Simulation summary

According to r²SCAN+rVV10, Cs2PdAuBr6 [I4/mmm] has a volume-normalised absorption cross-section of a small spherical particle in water over 400–700 nm of 32 μm²/μm³ and a volume-normalised absorption cross-section of a small spherical particle in water over 700–1350 nm of 21 μm²/μm³.
According to r²SCAN+SOC, L12 Fe3Pt has a spin magnetization of 2.07 T. When Fe3Pt (Pm-3m) is measured, the saturation moment per atom is 2.2 μB (Cu3Au (L1_2) type, ordered, extrapolated to 0 K, magnetization).
According to DFT (r2SCAN), LiSi2BO6 [Ibam] has a B–O nearest-neighbor distance of 1.47 Å, a Si–O nearest-neighbor distance of 1.61 Å and a Li–O nearest-neighbor distance of 1.97 Å.
According to r²SCAN+U, Cu3MgFe4O12 [Im-3] has an absorptive part of the interband relative permittivity at 0.5 eV of 14, an absorptive part of the interband relative permittivity at 0.75 eV of 8.9, an absorptive part of the interband relative permittivity at 1 eV of 13, an absorptive part of the interband relative permittivity at 1.25 eV of 12, an absorptive part of the interband relative permittivity at 1.5 eV of 7.7 and an absorptive part of the interband relative permittivity at 2 eV of 6.1.
According to r²SCAN+rVV10, Sn2Bi2Po5 [P-3m1] has an electric field gradient V_zz at Bi of 0.59 ×10²¹ V/m², a Bi quadrupolar asymmetry parameter η_Q of 0.00, a magnitude of C_Q(Bi) of 5.99 MHz and a Bi NQR frequency ν_NQR (highest line) of 0.999 MHz.
According to DFT (r2SCAN), Ca8PdCu2 [Cm] has a Pd 4d electron count per atom (filled states) of 9.7, a band center ε_4d − E_F of occupied Pd states of -3.05 eV, a Cu 3d electron count per atom (filled states) of 9.9 and a band center ε_3d − E_F of occupied Cu states of -2.94 eV.
At the r²SCAN+U level, Na10Co4O9 [P-1] shows an effective hole mass along a direction 2 degrees from the crystallographic b axis of 48 m₀.
At the DFT (r2SCAN) level, SrIn2 [P63/mmc] shows a modulus of elasticity in shear of 31.6 GPa, a Young's modulus of 74.8 GPa, a Poisson's ratio (μ) of 0.18, a mass density of 5.90 g/cm^3, a modulus of hydrostatic compression of 38.5 GPa and an A^U of 0.27.
According to r²SCAN+U, MnSb3(PO4)4 [Pm] has a formation energy from the elements of -2.1 eV atom⁻¹.
At the r²SCAN+U level, Ba5V5O14 [C2/m] shows a C11 of 163 GPa, a C12 of 73.9 GPa, a C13 of 54.1 GPa, a C22 of 146 GPa, a C23 of 56.9 GPa and a C33 of 204 GPa.
According to hybrid DFT (HSE06), Tl2CaPaTe4 [P2/m] has a computed electronic band gap of 1.1 eV.
At the r²SCAN+rVV10 level, C4H14F4N2Si [P21/c] shows a C 2p electron count per atom (filled states) of 3.2, a mean energy of the filled carbon 2p states measured from the valence band edge of -2.61 eV, a F 2p electron count per atom (filled states) of 5.7 and a mean energy of the filled fluorine 2p states measured from the valence band edge of -2.16 eV.
At the DFT (r2SCAN) level, YCoZn4 [F-43m] shows an Y 4d electron count per atom (filled states) of 2.9, a band center ε_4d − E_F of occupied Y states of -2.65 eV, a Co 3d electron count per atom (filled states) of 7.9, a band center ε_3d − E_F of occupied Co states of -1.89 eV, a Zn 3d electron count per atom (filled states) of 9.9 and a band center ε_3d − E_F of occupied Zn states of -7.90 eV.
At the r²SCAN+U level, Li2InCrO4 [I-4m2] shows a hole effective mass m_h* in the (001) plane of 3.4 m₀ and a hole effective mass along [001] of 8.0 m₀.
According to DFT (r2SCAN), Fe3Pt2 [P4/mmm] has a plasma frequency of 6.07 eV, an rms electron group velocity at E_F of 5.41 ×10⁵ m/s, a ρ·λ of 9.65 ×10⁻¹⁶ Ω m², a lowest Drude plasma frequency of 5.30 eV, an ω_p,max of 6.42 eV and a figure of merit ρλ along the optimal transport axis of 7.66 ×10⁻¹⁶ Ω m².
At the DFT (r2SCAN) level, Ir3In2Sn2 [C2/m] shows a formation energy from the elements of -0.2 eV atom⁻¹.
According to DFT (r2SCAN), Ti4CrSb2 [I4/mcm] has a plasma frequency of 1.46 eV, an rms electron group velocity at E_F of 2.42 ×10⁵ m/s, a ρ·λ of 61.2 ×10⁻¹⁶ Ω m², a lowest Drude plasma frequency of 0.88 eV, an ω_p,max of 2.21 eV and a figure of merit ρλ along the optimal transport axis of 27.2 ×10⁻¹⁶ Ω m².
According to DFT (r2SCAN), Y2PdPt3Ge4 [P-4m2] has a modulus of elasticity in shear of 32.0 GPa, a Young's modulus of 89.2 GPa, a Poisson's ratio (μ) of 0.40, a mass density of 10.5 g/cm^3, a modulus of hydrostatic compression of 141 GPa and an A^U of 0.81.
According to DFT (r2SCAN), Ca4Rh2Ag [I4/mmm] has a ⟨V_Bader⟩(Ca) of 15.3 Å3, a ⟨V_Bader⟩(Rh) of 37.0 Å3 and a ⟨V_Bader⟩(Ag) of 34.9 Å3.
At the DFT (r2SCAN) level, K2ZnGeF6 [R-3] shows an effective mass of electrons of 0.75 m₀.
According to DFT (r2SCAN), NdAgPb [P63mc] has a plasma frequency of 1.65 eV, an rms electron group velocity at E_F of 4.53 ×10⁵ m/s, a ρ·λ of 99.4 ×10⁻¹⁶ Ω m², a lowest Drude plasma frequency of 1.14 eV, an ω_p,max of 1.85 eV and a figure of merit ρλ along the optimal transport axis of 84.6 ×10⁻¹⁶ Ω m².
According to DFT (r2SCAN), the 99Ru Mössbauer spectrum of YScRu [P-62m] has a mean isomer shift δ with respect to metallic ruthenium of 0.25 mm/s.
According to DFT (r2SCAN), PdCuZnIn [F-43m] has a 4d-projected local density of states at the Fermi level per eV per palladium atom of 0.18, a 3d-projected local density of states at the Fermi level per eV per copper atom of 0.071, a 3d-projected local density of states at the Fermi level per eV per zinc atom of 0.007, a 5s-projected local density of states at the Fermi level per eV per indium atom of 0.071 and a 5p-projected local density of states at the Fermi level per eV per indium atom of 0.42.
At the DFT (r2SCAN) level, ErMo2SbO9 [C2/c] shows a Sb 5p electron count per atom (filled states) of 1.5, a mean energy of the filled antimony 5p states measured from the valence band edge of -3.11 eV, an O 2p electron count per atom (filled states) of 4.8 and a mean energy of the filled oxygen 2p states measured from the valence band edge of -2.63 eV.
According to hybrid DFT (HSE06), Lu3B5O12 [Pmna] has a computed electronic band gap of 7.2 eV.
According to hybrid DFT (HSE06), Gd5Y11O24 [P1] has a computed smallest valence-to-conduction band separation at the same k-point of 5.48 eV.
At the DFT (r2SCAN) level, FrAl2F7 [P2/m] shows a Bader partial charge averaged over Fr sites of 0.96 e, a Bader partial charge averaged over Al sites of 2.65 e and a Bader partial charge averaged over F sites of -0.89 e.
According to DFT (r2SCAN), Y2Pd9Pt [P4/mmm] has a Bader partial charge averaged over Y sites of 1.73 e, a Bader partial charge averaged over Pd sites of -0.36 e and a Bader partial charge averaged over Pt sites of -0.25 e.
At the r²SCAN+rVV10 level, the 189Os Mössbauer spectrum of Sc12Os3Br16 [P-1] shows a mean IS (rel. to Ir-189 source) of -1.81 mm/s.
At the r²SCAN+U level, FrCuVF6 [Imma] shows a magnetization of 0.16 T.
At the r²SCAN+rVV10 level, Cd3AsCl3 [Pnma] shows a rate of change of the band gap with pressure of 7.1 meV/GPa, a computed hydrostatic deformation potential of the gap (dE_g/dlnV) of -0.26 eV, a computed hydrostatic deformation potential of the lowest direct gap (dE/d ln V) of 0.08 eV and a modulus of hydrostatic compression of 36.4 GPa.
According to hybrid DFT (HSE06), Hf3Pt3Sb4 [I-43d] has a computed electronic band gap of 1.2 eV.